Computed values

| crystal | case | theory | remark | result |
|---|---|---|---|---|
| clean Si(001)-2×1, strained by −3.0% in its plane | reaction AsH3(g) → AsH2* + H* (dissociative adsorption) at the two atoms of one dimer (bare Si and bare Si), 2.22 nm² cell | transition-state theory on HSE06-D3(BJ)//r2SCAN+rVV10 | r2SCAN+rVV10 missed its lab check on barriers | log10 of the reaction rate per free site in s⁻¹ from the gas at 1 Torr and 1000 °C 4.5; log10 of the surface reaction rate constant in s⁻¹, starting from the adsorbed state, at 400 °C 7.7; log10 of the surface reaction rate constant in s⁻¹, starting from the adsorbed state, at 600 °C 8.8; log10 of the surface reaction rate constant in s⁻¹, starting from the adsorbed state, at 800 °C 9.6; log10 of the surface reaction rate constant in s⁻¹, starting from the adsorbed state, at 1000 °C 10.1 |
| bare Si(001)-2×1 surface with one Ge atom buried just below the reaction site | reaction SiH4(g) → SiH3* + H* (dissociative adsorption) at the two atoms of one dimer (bare Si and bare Si), 2.36 nm² slab cell | transition-state theory on HSE06-D3(BJ)//r2SCAN+rVV10 | r2SCAN+rVV10 missed its lab check on barriers | log10 of the reaction rate per free site in s⁻¹ from the gas at 1 Torr and 400 °C 4.2; log10 of the reaction rate per free site in s⁻¹ from the gas at 1 Torr and 600 °C 4.0; log10 of the reaction rate per free site in s⁻¹ from the gas at 1 Torr and 800 °C 3.9; log10 of the reaction rate per free site in s⁻¹ from the gas at 1 Torr and 1000 °C 3.8; log10 of the surface reaction rate constant in s⁻¹, starting from the adsorbed state, at 400 °C 10.1; log10 of the surface reaction rate constant in s⁻¹, starting from the adsorbed state, at 600 °C 10.6 |
| amorphous SiO2 surface with 4.1 OH nm⁻² | etch step (*O)2Si(OH)2 + HF(g) → (*O)SiF(OH)2 + *OH (HF breaking the Si-O back bond), one Si at the site coordinated before the step to O at 1.60, 1.63, 1.64 and 1.64 Å, 1.45 nm² simulation cell | transition-state theory on ωB97M-V//r2SCAN+rVV10 with a CCSD(T) cluster correction | r2SCAN+rVV10 missed its lab check on barriers; one patch of a glass that a learned potential made; one site of one small amorphous model; the surface is metastable, as it has a lower form | log10 of the reaction rate per free site (s⁻¹) from the gas at 1 Torr and 25 °C -7.6; log10 of the reaction rate per free site (s⁻¹) from the gas at 1 Torr and 250 °C -3.3; log10 of the reaction rate per free site (s⁻¹) from the gas at 1 Torr and 600 °C -0.9; log10 of the surface reaction rate constant in s⁻¹ at 25 °C, from the adsorbed state -7.4; log10 of the surface reaction rate constant in s⁻¹ at 250 °C, from the adsorbed state 1.0; log10 of the surface reaction rate constant in s⁻¹ at 600 °C, from the adsorbed state 5.5 |
| H-covered (000-1) face of 4H-SiC | reaction H(g) + H* → H2(g) (abstraction by a radical) at a surface C atom, 0.98 nm² slab cell | transition-state theory on ωB97M-V//r2SCAN+rVV10 with a CCSD(T) cluster correction | r2SCAN+rVV10 missed its lab check on barriers | log10 of the reaction rate per free site in s⁻¹ from the gas at 1 Torr and 1100 °C 4.7; log10 of the reaction rate per free site in s⁻¹ from the gas at 1 Torr and 1350 °C 4.9; log10 of the reaction rate per free site in s⁻¹ from the gas at 1 Torr and 1600 °C 5.0 |
| (0001) face of β-Si3N4 bearing 6.0 NH2 and 6.0 NH per 100 Å² | reaction N-SiH3* + NH2 → N-SiH2* + NH3 (hydrogen abstraction by a radical; following N-H* + SiH3(NiPr2) → N-SiH3* + HNiPr2; the grafted Si is bonded to one NH of the surface), periodic cell with a 1.50 nm² cross section | transition-state theory on HSE06-D3(BJ)//r2SCAN+rVV10 | not checked against measurements | log10 of the reaction rate per free site (s⁻¹) from the gas phase at 1 Torr and 100 °C 3.8; log10 of the reaction rate per free site (s⁻¹) from the gas phase at 1 Torr and 200 °C 3.7; log10 of the reaction rate per free site (s⁻¹) from the gas phase at 1 Torr and 300 °C 3.7; log10 of the reaction rate per free site (s⁻¹) from the gas phase at 1 Torr and 400 °C 3.6 |
| a-HfO2 surface, F surface density 6.7 nm⁻² | ligand transfer F* + TiCl4 → Cl* + TiFCl3, which hands Cl to a top Hf atom (originally bonded to 5 F and 1 O), lateral cell area of 1.19 nm² | transition-state theory on RPBE//r2SCAN+rVV10 | r2SCAN+rVV10 missed its lab check on barriers; a higher saddle may lie on the way; a lower path may exist; much of the barrier may be the way back from a partly reacted state; one patch of a glass that a learned potential made; the barrier may be largely the molecule's release from another site; the products lie above the transition state; the surface is metastable, as it has a lower form; this method's largest rise lies between other states | log10 of the reaction rate per free site (s⁻¹) from the gas at 1 Torr and 150 °C -5.0; log10 of the reaction rate per free site (s⁻¹) from the gas at 1 Torr and 250 °C -3.9; log10 of the reaction rate per free site (s⁻¹) from the gas at 1 Torr and 350 °C -3.0 |
| fluorine-terminated Ge(111) surface | reaction H2(g) + F* → H* + HF(g) (exchange with a surface group; the two bonds swap partners) at a surface Ge atom, 1.25 nm² slab cell | transition-state theory on HSE06-D3(BJ)//r2SCAN+rVV10 with a CCSD(T) cluster correction | not checked against measurements | log10 of the reaction rate per free site in s⁻¹ from the gas at 1 Torr and 300 °C -12.3; log10 of the reaction rate per free site in s⁻¹ from the gas at 1 Torr and 400 °C -9.9; log10 of the reaction rate per free site in s⁻¹ from the gas at 1 Torr and 500 °C -8.1 |